zincblende BeTe / AFQMC / mean atomic volume 22.3 Å3/atom
AlScIrPt in F4̄3m / r2SCAN+rVV10 / mean atomic volume 15.3 Å3/atom